First-principles data

Li3AlP2 (Ibam)
functional: r2SCAN+SOC
hole conductivity effective mass (directional harmonic mean): 0.474 m0

ZnAl2Se2S2 (P2)
functional: PBEsol+D3
remark: doubtful
hole conductivity effective mass (directional harmonic mean): 0.869 m0

monoclinic CaSn5Te6 (C2/m, No. 12)
functional: r²SCAN
hole conductivity effective mass (directional harmonic mean): 0.104 m0

monoclinic InSbTeSSe (Pm, No. 6)
functional: SCAN+rVV10
hole conductivity effective mass (directional harmonic mean): 0.435 m0

tetragonal Cu2GaBSe4 (I-4, No. 82)
functional: r2SCAN+SOC
hole conductivity effective mass (directional harmonic mean): 0.359 m0

rhombohedral ZrNb3O6 (R-3, No. 148)
functional: MS1
hole conductivity effective mass (directional harmonic mean): 2.441 m0

orthorhombic Hg4Br3Cl3I2 (Fmm2, No. 42)
functional: HLE17
remark: doubtful
hole conductivity effective mass (directional harmonic mean): 1.872 m0

Li2AgInCl6 (R3)
functional: GGA-PBEsol
hole conductivity effective mass (directional harmonic mean): 2.163 m0
arithmetic mean of the Voigt and Reuss shear moduli: 10.25 GPa
Hill-averaged Young's modulus: 27.82 GPa
C11: 48.87 GPa
C12: 26.42 GPa

BaPbTe2 (R-3m)
functional: r²SCAN
hole conductivity effective mass (directional harmonic mean): 0.418 m0

monoclinic Bi2AsP5S12 (Pm, No. 6)
functional: r2SCAN+D3(BJ)
hole conductivity effective mass (directional harmonic mean): 0.832 m0
max. Γ phonon freq. (computed cell): 525.6 cm-1

monoclinic K2Pb2S3 (C2/m, No. 12)
functional: GGA-PBEsol
hole conductivity effective mass (directional harmonic mean): 0.491 m0
arithmetic mean of the Voigt and Reuss shear moduli: 9.50 GPa
Hill-averaged Young's modulus: 24.24 GPa
ν (Hill average): 0.276
polycrystalline longitudinal sound velocity: 2.657 km s⁻¹

monoclinic NiC2N2SeS (Cm, No. 8)
functional: AM05+U+SOC
remark: doubtful
hole conductivity effective mass (directional harmonic mean): 0.802 m0

tetragonal ordered Ba0.5Sr0.5Cl2 (P4/mmm, No. 123), superlattice with a 1 + 1 repeat
functional: GGA-PBEsol
remark: doubtful: two programs disagree under PBEsol
hole conductivity effective mass (directional harmonic mean): 1.074 m0

tetragonal NaLiSe (P4/nmm, No. 129)
functional: vdW-DF-cx
hole conductivity effective mass (directional harmonic mean): 0.606 m0
arithmetic mean of the Voigt and Reuss shear moduli: 20.82 GPa
Hill-averaged Young's modulus: 50.66 GPa
C11: 64.39 GPa
C12: 7.69 GPa

trigonal HfZrPtS6 (P3m1, No. 156)
functional: GLLB-SC
hole conductivity effective mass (directional harmonic mean): 1.390 m0

orthorhombic BiInS3 (Cmc2_1, No. 36)
functional: r2SCAN+D3(BJ)
hole conductivity effective mass (directional harmonic mean): 0.753 m0

monoclinic CsKPdICl3 (Pm, No. 6)
functional: r²SCAN
remark: doubtful
hole conductivity effective mass (directional harmonic mean): 1.964 m0

trigonal Mg2SeI2 (P-3m1, No. 164)
functional: rev-vdW-DF2
hole conductivity effective mass (directional harmonic mean): 0.506 m0
arithmetic mean of the Voigt and Reuss shear moduli: 15.01 GPa
Hill-averaged Young's modulus: 37.63 GPa
C11: 69.95 GPa
C12: 18.73 GPa

orthorhombic In3Al2P4As (Imm2, No. 44)
functional: r²SCAN
hole conductivity effective mass (directional harmonic mean): 0.255 m0

tetragonal CsMg4As3 (P4/mmm, No. 123)
functional: MS0
hole conductivity effective mass (directional harmonic mean): 1.059 m0

monoclinic RbCrTeS (Cm, No. 8)
functional: r²SCAN
remark: doubtful: two programs disagree under PBEsol
hole conductivity effective mass (directional harmonic mean): 1.342 m0

tetragonal YCuOTe (P4/nmm, No. 129)
functional: GGA-PBEsol
remark: doubtful
hole conductivity effective mass (directional harmonic mean): 0.397 m0

trigonal Mg2Be4S3Se3 (P3m1, No. 156)
functional: r2SCAN+rVV10
hole conductivity effective mass (directional harmonic mean): 0.563 m0

Sr3Ag2Mg2P4 (P-3m1)
functional: GGA-PBEsol
remark: doubtful: the gap is so narrow that the bands may be inverted
hole conductivity effective mass (directional harmonic mean): 0.132 m0